| formula | case | theory | remark | dissociation energy (T = 0 K) [eV] |
|---|---|---|---|---|
| the gas-phase dissociation GeH2(iBu)⁺ → GeH(iBu) + H⁺ | - | ωB97M-V//ωB97X-D3(BJ) | not checked against measurements | 8.93 |
| gas-phase dissociation ZrMeCl⁻ → ZrCl + CH3⁻ | - | ωB97M-V//ωB97X-D3(BJ) | not checked against measurements; a ground state's spin is unsure | 4.17 |
| gas-phase dissociation GaMe(NH3)⁺ → Ga(NH3) + CH3⁺ | - | ωB97M-V//ωB97X-D3(BJ) | not checked against measurements | 5.70 |
| gas-phase dissociation HfCpF2⁻ → HfCpF⁻ + F | - | ωB97M-V//ωB97X-D3(BJ) | not checked against measurements | 6.63 |
| the gas-phase dissociation AlH(NMe2)2⁻ → AlH(NMe2)⁻ + NMe2 | - | ωB97M-V//ωB97X-D3(BJ) | not checked against measurements; the ion is at best metastable | 2.55 |
| gas-phase dissociation Ta(NtBu)F3⁺ → TaF3⁺ + NtBu | - | ωB97M-V//ωB97X-D3(BJ) | not checked against measurements | 4.86 |
| gas-phase dissociation Ti(NCO)(OMe)3⁺ → Ti(NCO)(OMe)2⁺ + OCH3 | - | ωB97M-V//ωB97X-D3(BJ) | not checked against measurements | 1.87 |
| gas-phase dissociation GaH3(py)⁺ → GaH2(py) + H⁺ | py: pyridine | ωB97M-V//ωB97X-D3(BJ) | not checked against measurements | 8.46 |